r²SCAN predicts that P_Se (2-fold site) in ordered Ba1.5Sr0.5H3NSe6 [P-6] (substituted fraction x = 1/12) has a substitutional energy of 0.62 eV.

GGA-PBE predicts that Nb_Mo in ordered W0.5Mo0.5O3 [P4cc] (substituted fraction x = 1/4) has a substitutional energy of -0.74 eV.

GGA-PBE predicts that Ga_Al (11-fold site) in delta-Al3Ni2 (substituted fraction x = 1/18) has a substitutional energy of 0.31 eV.

PET-OMat-S (machine-learned potential) predicts that Si_Sn in chalcopyrite BeSnAs2 (substituted fraction x = 1/8) has a substitutional energy of 0.09 eV.